{"formula": "*BI3 → *BI2 + *I over Mo(321)", "xc": "harmonic transition-state theory on RPBE//rev-vdW-DF2", "remark": "the saddle is mainly another motion than the bond's breaking; a reactant or product has no intact minimum; further bonds break past the saddle", "log10 of the reactive sticking coefficient at 300 °C": 0.0}
{"formula": "decomposition of surface-bound RuCl2(CO)3 to surface-bound RuCl(CO)3 and Cl on Ru(0001) with 15.7 coadsorbed Zn atoms per nm²", "case": "surface cell area 1.02 nm²", "xc": "harmonic transition-state theory on r2SCAN+rVV10//rev-vdW-DF2", "remark": "the same calculation in rev-vdW-DF2 missed its lab check on clean surfaces' barriers; may be too fast, as any rise to the separated fragments isn't counted", "log10 of the reactive sticking coefficient at 300 °C": 0.0}